ZrNbIr10 (C2/m, #12) by GGA-PBEsol → B0 335 GPa
CoAgSn6 (R-3) by LDA → B0 69 GPa
AlS2 (P-1, #2) by r2SCAN+D3(BJ) → B0 24 GPa
MgScAg2 (P4/mmm, #123), at the lattice parameters of MgYAg2 by r²SCAN → B0 44 GPa
La2S2HF (P-6m2, #187) by r²SCAN → B0 88 GPa
LaIr3Ni2 (P6/mmm, #191) by N12 → B0 208 GPa
SrPb2Te3 (P-3m1, #164) by HSE12 → B0 40 GPa
Mn2Fe3Pt2Ni3 (P4/mmm) by PET-OMat-S (machine-learned potential) (remark: not the ground state) → B0 172 GPa
Ca3Ag2Ga (P4/mmm) by GGA-PBEsol → B0 42 GPa
Hf3Co4Ga (P4/mmm, #123) by PET-OMat-S (machine-learned potential) → B0 146 GPa
Pt3AgCu2Al2 (Pmmm, #47) by r²SCAN → B0 188 GPa
Co2MgSi (Fm-3m) by LDA → B0 198 GPa
Hf3MoC3N (Amm2, #38) by PET-MAD-S 1.6 (machine-learned potential) → B0 237 GPa
Y2PbC (P63/mmc) by r²SCAN → B0 80 GPa
HfTi3SiC2 (Cmcm, #63) by MACE-MPA-0 (machine-learned potential) → B0 187 GPa
InAl5P6 (C222, #21) by GFN1-xTB (tight binding) → B0 70 GPa
MnFe2Ni (P4/mmm, #123) by MACE-MPA-0 (machine-learned potential) → B0 153 GPa
COSe (R3m, #160), at the lattice parameters of COS by rev-vdW-DF2 → B0 13 GPa
Ca2PbO3 (P-3m1, #164) by GGA-PBEsol → B0 109 GPa
SrB6 (strontium boride) (Pm-3m, #221) by PET-MAD-S 1.6 (machine-learned potential) → B0 132 GPa
Zr2MnPt9 (P4/mmm, #123) by r²SCAN → B0 234 GPa
MgSb2O6 (magnesium antimonate) (P-421m, #113), at the lattice parameters of MgBi2O6 by GGA-PBEsol → B0 78 GPa
Pu2Pt2Pb (P4/mbm, #127) by PET-OMat-S (machine-learned potential) → B0 96 GPa
Nb2Mn3Au (P63/mmc, #194) by PET-OMat-S (machine-learned potential) → B0 179 GPa
LiYI4 (P-1, #2) by PET-OMat-S+D3(BJ) (machine-learned potential) → B0 16 GPa
Rb3KZn2Pb2 (Pm) by PET-OMAD-S (machine-learned potential) → B0 11 GPa
Rb2NiPbO4 (P2/m, #10) by CHGNet 0.3.0 (machine-learned potential) → B0 73 GPa
Pt2NiAgAl8 (P2/m, #10) by MACE-MPA-0 (machine-learned potential) → B0 119 GPa
Ru4PdGa5 (P4/mmm, #123) by r²SCAN → B0 208 GPa
CdSiO3 (cadmium metasilicate) (R-3, #148) by PET-OMat-S (machine-learned potential) → B0 163 GPa
IrGeTe4 (P2/m) by rVV10 → B0 54 GPa
CdPtPd2 (P4/mmm) by HSE06 → B0 163 GPa